antipolar o-Hf0.5Zr0.5O2 (100) film (Pbca, freestanding, 8 cation layers thick), hkl relative to a 10.0 Å × 5.2 Å × 5.1 Å cell, alternating Hf and Zr cation planes, unpassivated | HSE06 on r2SCAN+rVV10 geometries (remark: not checked against measurements; the k-mesh can miss a band edge) | mean electron affinity χ of the two faces, referenced to the bulk conduction band minimum 2.96 eV
a free-standing (001) film of 6 cation layers cut from monoclinic (P21/c) ZrO2, with 2 × (O replaced by NH) on each face per 27 Å² cell | one-shot HSE06 on r2SCAN+rVV10 orbitals and geometries (remark: not checked against measurements; sensitive to the arrangement of H; the k-mesh can miss a band edge) | mean electron affinity χ of the two faces, referenced to the bulk conduction band minimum 1.32 eV
freestanding HfO2 membrane with (111) faces and 5 cation layers, derived from the monoclinic P21/c polymorph, 4 O per face in a 49 Å² surface unit cell, each replaced with 2 F | r2SCAN+rVV10 (remark: not checked against measurements; the k-mesh can miss a band edge) | mean electron affinity χ of the two faces, referenced to the bulk conduction band minimum 5.41 eV